Simulation summary

an O vacancy in the near-interface region of SiO₂ on strained Si₀.₇₅Ge₀.₂₅(110) (matched to Si) (5.1 Å into the amorphous SiO2 from interface 1, at a site bonded to 2 Si, Fermi level at the VBM of Si0.75Ge0.25, against O2 molecules) was studied in r2SCAN meta-GGA (remark: one site in one model; the carrier is trapped on other atoms nearby; its rebonding leaves an atom further out short of a bond; the defect moves or rebonds away from this site; not checked against measurements), where its ΔE_f, charge state +1 equals 6.94 eV.
NH₂NH adsorbed on the (321) face of molybdenum already covered with 2.4 cyclopentadienyl ligands per square nanometer (1.67 nm² cell) was studied in rev-vdW-DF2 (remark: this method missed its lab check on clean surfaces; the layer has a lower arrangement that the search missed), where its ΔE_form (ref. NH₃(g) and H₂(g)) equals 0.24 eV.
Within HSE06 hybrid DFT, near-interface Ga vacancy in a pseudomorphic Al₀.₂₅Ga₀.₇₅N/GaN(0001) heterostructure (6.2 Å into the GaN from interface 1, the Ga face, (0001), of GaN against Al0.25Ga0.75N, at a site bonded to 4 N, Fermi level at the VBM of GaN, against α-Ga) (remark: one site in one model; the defect moves or rebonds away from this site; a hybrid's energy for a metal is a doubtful reference; not checked against measurements) is found to have a ΔE_f, charge state +4 of 5.20 eV, a ΔE_f, charge state +3 of 5.29 eV and a ΔE_f, charge state +2 of 6.18 eV.
CH₃CHI adsorbed on Ru(0001) precovered with 3.1 Me-amd per nm² (1.59 nm² cell, Me-amd: N,N'-dimethylacetamidinate) was studied in optB88-vdW//rev-vdW-DF2 (remark: the same calculation in rev-vdW-DF2 missed its lab check on clean surfaces), where its formation energy E_f with respect to gaseous CH₄, HI and H₂ equals 2.59 eV.
CH3CH(CH2)CH3 adsorbed on Al-terminated θ-CuAl2(001) precovered with 2.7 (Cp) per nm² (1.83 nm² cell) was studied in rev-vdW-DF2 (remark: this method missed its lab check on clean surfaces; the layer rearranges into a higher form than its reference, and a lower one may exist), where its ΔE_form (ref. CH₄(g) and H₂(g)) equals 2.86 eV.
cyclo[CH₂CH₂CHCHCH₂CHCHCH]* on Pt(111) was studied in optB88-vdW//rev-vdW-DF2 (remark: the same calculation in rev-vdW-DF2 missed its lab check), where its ΔE_form (ref. CH₄(g) and H₂(g)) equals 6.16 eV.
N_O defect near the interface between amorphous Al₂O₃ and the amorphous InGaZnO₄ beneath it (5.2 Å into the amorphous Al2O3 from interface 2, at a site bonded to 3 Al, Fermi level at the VBM of amorphous InGaZnO4, against N2 molecules and O2 molecules) was studied in HSE06 hybrid DFT (remark: one site in one model; includes a wider rearrangement of the stack; not converged with the cell's size; an unsure charge correction; not checked against measurements), where its ΔE_f, charge state +5 equals -4.87 eV and its ΔE_f, charge state +3 equals -0.49 eV.
Within rev-vdW-DF2, Zr(CH3CH(CH2)CH3)Cl3 adsorbed on Al-terminated D023-ZrAl3(110) (remark: this method missed its lab check) is found to have a formation energy relative to Zr(s), CH₄(g), HCl(g) and H₂(g) of -4.02 eV.
a-InGaZnO (In:Ga:Zn = 1:4:1) with one O atom replaced by F (at an O site originally bonded to Ga at 1.81 Å, Ga at 1.91 Å, In at 2.12 Å, Fermi level at the conduction band minimum, against ½F2 and ½O2) was studied in HISS (remark: a learned potential made the glass; not checked against measurements; one site in one model), where its ΔE_f (charge +1) equals -0.75 eV.
interstitial H near the Al₂O₃/InAs(001) interface, the InAs being In-terminated (7.1 Å into the InAs from interface 1, the upper cation-terminated (001) face of InAs against Al2O3, bonded to 1 As at charge +1, bonded to 1 In at charge -1, Fermi level at the VBM of InAs, against H2 molecules) was studied in HSE06 hybrid DFT (remark: one site in one model; its depth differs with its charge; not checked against measurements), where its ΔE_f, charge state -1 equals 2.28 eV.
a Si-site vacancy close to the SiO₂/Si₀.₅Ge₀.₅(001) interface with relaxed Si₀.₅Ge₀.₅ (0.8 Å into the Si0.5Ge0.5 from interface 2, at a site bonded to 1 Ge + 2 O + 1 Si, Fermi level at the VBM of Si0.5Ge0.5, against Si) was studied in HISS (remark: one site in one model; not checked against measurements), where its ΔE_f, charge state 0 equals 3.16 eV.
oxygen vacancy in amorphous Ga–Zn–O (Ga:Zn = 5:1) (mean over 7 sites with 2 Ga + 1 Zn around the O site, Fermi level at the conduction band minimum, against ½O2) was studied in HSE06 hybrid DFT (remark: a learned potential made the glass; not checked against measurements), where its ΔE_f (charge +2) equals 4.92 eV.